| crystal | case | functional | remark | result |
|---|---|---|---|---|
| bond-breaking step N2H4* → NH2NH* + H* on oxygen-precovered ruthenium (10-15), 8.9 O nm⁻² | periodic surface cell of 1.35 square nanometres | optB88-vdW//rev-vdW-DF2 | not checked against measurements; the layer rearranges into a higher form than its reference, and a lower one may exist; the search may have missed a lower arrangement of the layer | reaction energy relative to isolated adsorbed species, without coadsorbate interactions 0.68 eV |
| wet-etch step in which H3PO4 in water breaks the Si-O bond of the SiO2 cluster model SiF3-OSiH3 | 1 explicit waters beyond the reactants, c(etchant) = 1 mol/L, associative | ωB97M-V/SMD//B3LYP-D4 | this method missed its lab check | Δ‡G at 25 °C (greatest increase from the reactants or any preceding local minimum) 54.4 kJ mol⁻¹; log10 of the per-bond transition state theory rate in s⁻¹ at 25 °C in 1 M etchant 3.3; Eyring log(k2/M⁻¹ s⁻¹) per bond at 25 °C and infinite dilution 3.3 |
| hydroxylated β-Ga2O3(010) (5.8 terminal OH/nm², 5.8 bridging OH/nm²) | N atom (in C11H25HfN3; bonded to H, 2 C and Hf) of reacted HfCp(NMe2)3 (turned into C11H25HfN3 (with H2 from the slab, on O)), coverage 0.73 × 10¹⁴ cm⁻² | r2SCAN+rVV10 | other products may be lower | N-H bond distance 1.02 Å; N-C bond distance 1.47 Å; N-Hf bond distance 2.43 Å; vertical distance above the highest heavy atom of the adsorbate-free surface 2.1 Å |
| AlN(0001) with 75% OH and 25% H2O on the top-layer Al sites | surface Al atom (bonded to 3 N, and to O of the adsorbate; 1.8 Å below the adsorbate-free surface's top heavy atom) beside reacted acetic acid (split into C2H3O2 (on Al) and H (on O)), coverage 1.00 × 10¹⁴ cm⁻² | r2SCAN+rVV10 | the slab has an unscreened polarization field; the surface is metastable, as it has a lower form; other products may be lower | shortest Al–N bond length 1.88 Å; longest Al-N bond distance 1.89 Å; Al–O bond length to the adsorbate 1.77 Å |